We ran an optimally tuned hybrid (PBE-based, with a spin-orbit correction) on Sr2HgF6 (Immm) and found that its offset of the lowest direct gap above the band gap, calculated with the optimally tuned hybrid is 0.03 eV. We ran an optimally tuned hybrid (PBE-based, with a spin-orbit correction) on NaCaSb (F-43m) and found that its offset of the lowest direct gap above the band gap, calculated with the optimally tuned hybrid is 0.29 eV. When vacancy-ordered double perovskite Cs2TiBr6 is calculated with an optimally tuned hybrid (PBE-based, with a spin-orbit correction), the offset of the lowest direct gap above the band gap, calculated with the optimally tuned hybrid is 0.06 eV. We ran an optimally tuned hybrid (PBE-based) on K3P (P63/mmc) and found that its offset of the lowest direct gap above the band gap, calculated with the optimally tuned hybrid is 0.07 eV, its tuned SR EXX fraction is 25.4 % and its second central moment of the Wannier function used in the tuning procedure is 3.62 Å². When wolframite InTaO4 is calculated with an optimally tuned hybrid (PBE-based, with a spin-orbit correction), the offset of the lowest direct gap above the band gap, calculated with the optimally tuned hybrid is 0.19 eV. We ran an optimally tuned hybrid (PBE-based) on BePO3F (#4) and found that its offset of the lowest direct gap above the band gap, calculated with the optimally tuned hybrid is 0.14 eV, its tuned SR EXX fraction is 38.8 % and its second central moment of the Wannier function used in the tuning procedure is 1.27 Å². When devitrite (Na2Ca3Si6O16) is calculated with an optimally tuned hybrid (PBE-based), the offset of the lowest direct gap above the band gap, calculated with the optimally tuned hybrid is 0.21 eV, the tuned SR EXX fraction is 37.9 % and the second central moment of the Wannier function used in the tuning procedure is 0.89 Å². When chalcopyrite ZnSiP2 is calculated with an optimally tuned hybrid (PBE-based, with a spin-orbit correction), the offset of the lowest direct gap above the band gap, calculated with the optimally tuned hybrid is 0.00 eV. We ran an optimally tuned hybrid (PBE-based, with a spin-orbit correction) on LaTh2O4N (#160) and found that its offset of the lowest direct gap above the band gap, calculated with the optimally tuned hybrid is 0.01 eV. We ran an optimally tuned hybrid (PBE-based, with a spin-orbit correction) on Tl3OI (#194) and found that its offset of the lowest direct gap above the band gap, calculated with the optimally tuned hybrid is 0.00 eV. When Be2(BO3)(HF2) (#5) is calculated with an optimally tuned hybrid (PBE-based), the offset of the lowest direct gap above the band gap, calculated with the optimally tuned hybrid is 0.00 eV, the tuned SR EXX fraction is 39.0 % and the second central moment of the Wannier function used in the tuning procedure is 0.82 Å². When NaScSi2O6 pyroxene is calculated with an optimally tuned hybrid (PBE-based), the offset of the lowest direct gap above the band gap, calculated with the optimally tuned hybrid is 0.04 eV, the tuned SR EXX fraction is 35.0 % and the second central moment of the Wannier function used in the tuning procedure is 0.92 Å². We ran an optimally tuned hybrid (PBE-based, with a spin-orbit correction) on In3AlN4 (#31) and found that its offset of the lowest direct gap above the band gap, calculated with the optimally tuned hybrid is 0.00 eV. We ran an optimally tuned hybrid (PBE-based, with a spin-orbit correction) on KNaAg2(CO3)2 (Cm) and found that its offset of the lowest direct gap above the band gap, calculated with the optimally tuned hybrid is 0.06 eV. We ran an optimally tuned hybrid (PBE-based, with a spin-orbit correction) on SrAg2SiS4 (#121) and found that its offset of the lowest direct gap above the band gap, calculated with the optimally tuned hybrid is 0.59 eV. We ran an optimally tuned hybrid (PBE-based, from PBEsol's permittivity) on RbPrO2 (Cmcm) (permittivity: PBEsol) (remark: 4f levels left out) and found that its offset of the lowest direct gap above the band gap, calculated with the optimally tuned hybrid is 0.07 eV, its tuned SR EXX fraction is 24.8 % and its second central moment of the Wannier function used in the tuning procedure is 1.45 Å². We ran an optimally tuned hybrid (PBE-based, with a spin-orbit correction) on cubic perovskite CsPbBr3 and found that its offset of the lowest direct gap above the band gap, calculated with the optimally tuned hybrid is 0.00 eV. We ran an optimally tuned hybrid (PBE-based, with a spin-orbit correction) on K2HfI6 (#225) and found that its offset of the lowest direct gap above the band gap, calculated with the optimally tuned hybrid is 0.00 eV. When YI3 (#194) is calculated with an optimally tuned hybrid (PBE-based, with a spin-orbit correction), the offset of the lowest direct gap above the band gap, calculated with the optimally tuned hybrid is 0.00 eV. We ran an optimally tuned hybrid (PBE-based) on CaO2 (C2/c) and found that its offset of the lowest direct gap above the band gap, calculated with the optimally tuned hybrid is 0.02 eV, its tuned SR EXX fraction is 37.6 % and its second central moment of the Wannier function used in the tuning procedure is 1.76 Å². When rock-salt BaSe is calculated with an optimally tuned hybrid (PBE-based, with a spin-orbit correction), the offset of the lowest direct gap above the band gap, calculated with the optimally tuned hybrid is 0.22 eV. When KSiBO4 (P63) is calculated with an optimally tuned hybrid (PBE-based), the offset of the lowest direct gap above the band gap, calculated with the optimally tuned hybrid is 0.09 eV, the tuned SR EXX fraction is 36.5 % and the second central moment of the Wannier function used in the tuning procedure is 1.34 Å². We ran an optimally tuned hybrid (PBE-based, with a spin-orbit correction) on Sb2O3 (Pccn) and found that its offset of the lowest direct gap above the band gap, calculated with the optimally tuned hybrid is 0.00 eV. When demicheleite-(Br) (BiSBr) is calculated with an optimally tuned hybrid (PBE-based, with a spin-orbit correction), the offset of the lowest direct gap above the band gap, calculated with the optimally tuned hybrid is 0.06 eV. We ran an optimally tuned hybrid (PBE-based) on NaP2N3F2 (Cm) and found that its offset of the lowest direct gap above the band gap, calculated with the optimally tuned hybrid is 0.43 eV, its tuned SR EXX fraction is 31.2 % and its second central moment of the Wannier function used in the tuning procedure is 2.05 Å². When CsAuTe (#51) is calculated with an optimally tuned hybrid (PBE-based, with a spin-orbit correction), the offset of the lowest direct gap above the band gap, calculated with the optimally tuned hybrid is 0.00 eV. When LiBPO4F (#9) is calculated with an optimally tuned hybrid (PBE-based), the offset of the lowest direct gap above the band gap, calculated with the optimally tuned hybrid is 0.18 eV, the tuned SR EXX fraction is 37.5 % and the second central moment of the Wannier function used in the tuning procedure is 1.25 Å². When BeSO4 (#152) is calculated with an optimally tuned hybrid (PBE-based), the offset of the lowest direct gap above the band gap, calculated with the optimally tuned hybrid is 0.19 eV, the tuned SR EXX fraction is 42.0 % and the second central moment of the Wannier function used in the tuning procedure is 3.44 Å². We ran an optimally tuned hybrid (PBE-based, with a spin-orbit correction) on ZnTe (#181) and found that its offset of the lowest direct gap above the band gap, calculated with the optimally tuned hybrid is 0.03 eV. We ran an optimally tuned hybrid (PBE-based, with a spin-orbit correction) on Ruddlesden-Popper Ba2PbO4 and found that its offset of the lowest direct gap above the band gap, calculated with the optimally tuned hybrid is 0.63 eV. We ran an optimally tuned hybrid (PBE-based, with a spin-orbit correction) on vacancy-ordered double perovskite Cs2TeCl6 (Fm-3m) and found that its offset of the lowest direct gap above the band gap, calculated with the optimally tuned hybrid is 0.24 eV. When CaSiN2 (#122) is calculated with an optimally tuned hybrid (PBE-based), the offset of the lowest direct gap above the band gap, calculated with the optimally tuned hybrid is 0.18 eV, the tuned SR EXX fraction is 24.4 % and the second central moment of the Wannier function used in the tuning procedure is 1.61 Å².